Simulation summary

PdAgZn2 [Fm-3m] | r2SCAN meta-GGA | DOS near EF (about ±0.2 eV): 0.295 states/eV per atom | mean carrier speed at the Fermi energy: 12.07 10⁵ m/s | direction-averaged Drude plasma frequency: 8.989 eV | direction-averaged ρλ: 7.653 10⁻¹⁶ Ω m²